First-principles data

Calculations on a neutral lead vacancy (VPb) (site 1 of 3) in triclinic MgPb3S3Se [P1, triclinic] (relative to the pure elements, supercell of 32 atoms) with r2SCAN+rVV10 yield a formation energy of 2.45 eV.